DFT results

## Ru(0001) slab with an ordered (2×2) overlayer of O adatoms in threefold hcp positions (¼ monolayer), surface Ru atom (bonded to O and 9 Ru, and to W of the adsorbate; 1.2 Å below the adsorbate-free surface's top heavy atom) beside reacted WOCl4 (split into Cl3OW (on O and Ru) and Cl (on Ru)), coverage 0.99 per nm²
r2SCAN ΔSCF on r2SCAN+rVV10 geometries results
remark: its lab check passed, but had no case like this; other products may be lower
Ru 3d5/2 BE (vs. E_F, one-point calibration to experiment): 280.11 eV
Ru 3d5/2 chemical shift referenced to the substrate's own Ru 3d5/2 line: 0.11 eV
initial-state term of ΔE_B(Ru 3d5/2) relative to the substrate line: 0.04 eV
Ru 3d5/2 XPS shift due to final-state effects, measured from the substrate's own peak: 0.07 eV